Computed values

PBEsol run on aluminum gallium arsenide (AlGaAs2) [P3m1], m/n superlattice, m = 1, n = 1 finished: electron effective mass = 0.07 electron masses
HSEsol run on tin zinc telluride (SnZnTe2), atomically thin sheet, two monolayers stacked with a 180° twist, tellurium over hollow sites finished: computed band gap = 0.77 eV
PBEsol run on Fe4Sb2TeSe [P-6m2], m/n superlattice, m = 2, n = 2 finished: density of states within about 0.4 eV of the Fermi level = 0.954 states/eV per atom, spin polarisation near the Fermi level = -29.70 %, largest spin moment on one atom = 1.522 μB
LDA run on potassium thallium lead iodide (KTlPb2I6) [C2/m], m/n superlattice, m = 2, n = 2 (remark: doubtful: it includes the strain energy of another functional's geometry) finished: formation energy = -1.06 eV per atom